DFT results

## Sn3GeSi2 (space group Cm), Pb substituting for Sn (site 2 of 6), 1 in 18
GAM results
remark: doubtful: it includes the strain energy of another functional's geometry
energy of substitution: 0.81 eV

## Ag3Ga2AlSe6 (space group I-4), Sn substituting for Ga (site 2 of 3), 1 in 4
PET-OMat-S (machine-learned potential) results
energy of substitution: 1.07 eV

## Sr₂Rh₄Sn₃Sb (space group C222), Ga substituting for Sn (5-fold site), 1 in every 9 substituted
DFT (PBEsol) results
energy of substitution: 0.08 eV

## LaZnSi (space group P-6m2), Au substituting for Zn, 1 in 8
DFT (r2SCAN) results
energy of substitution: -0.56 eV

## ordered Ga₀.₄Al₀.₆As₀.₄Sb₀.₆ (space group R3m), In substituting for Al (next to 3 As and 1 Sb), 1 in every 12 substituted
r2SCAN+SOC results
energy of substitution: 0.15 eV

## Ta4WSe10, Nb substituting for Ta (site 4 of 4) in a sheet, 1 in 8
DFT (PBEsol) results
energy of substitution: -0.15 eV

## Rh₃Ge₂ (space group P3̄m1), Al substituting for Ge, 1 in every 12 substituted
optB86b-vdW results
remark: doubtful: it includes the strain energy of another functional's geometry
energy of substitution: -0.52 eV

## cubic BaFeO₃, Cu substituting for Fe, 1 in every 7 substituted
DFT (r2SCAN) results
remark: doubtful: the cells may differ in a second way, such as a distortion that only some of them made, so their differences needn't come from the stated change
energy of substitution: 2.75 eV